compound	space group	system	method	remark	result
Pt2Al3	P-3m1	free-standing 2.99 nm thick (10-10) film, 25 atomic layers, both faces Al-terminated, 300 K, current along [1-210], by projection on atomic spheres	r²SCAN	-	G$_{layer}$/G$_{total}$ (ballistic, layer 13 from the top, Al) 0.9 %
cubic CoSi	P2$_1$3	free-standing (100) slab, 3.07 nm thick,, 56 atomic layers, both faces Co/Si-terminated and cut 1.32 Å above the next Co/Si layer, 300 K, current along the less conductive in-plane <100> axis, by projection on atomic spheres	r²SCAN	magnetic here, unlike the bulk, perhaps spuriously; functionals differ widely on its moments	G$_{layer}$/G$_{total}$ (ballistic, layer 13 from the top, Si) 0.1 %; G$_{layer}$/G$_{total}$ (ballistic, layer 14 from the top, Co) 1.5 %; G$_{layer}$/G$_{total}$ (ballistic, layer 15 from the top, Co) 1.6 %; G$_{layer}$/G$_{total}$ (ballistic, layer 16 from the top, Si) 0.1 %; G$_{layer}$/G$_{total}$ (ballistic, layer 17 from the top, Si) 0.1 %; G$_{layer}$/G$_{total}$ (ballistic, layer 18 from the top, Co) 1.8 %